First-principles data

crystal	symmetry	system	theory	remark	substitution energy [eV]
IrO$_{2}$	Pa$\bar{3}$	F atom occupying an O lattice site, 1 of 16 replaced	DFT-PBEsol	-	0.40
Zr$_{3}$HfSe$_{6}$Te$_{2}$	P3m1	P atom occupying a Se lattice site (site 2 of 6), 1 of 18 replaced	PET-MAD-S 1.6 (machine-learned potential)	doubtful: it includes the strain energy of another functional's geometry	1.54
NiPtFe$_{2}$N	P4/mmm	Cd atom occupying a Ni lattice site, 1 of 6 replaced	MACE-MPA-0 (machine-learned potential)	-	1.59
2H-TaS2	P63/mmc	Ge substituting for S, 1 in 16	rVV10	-	2.81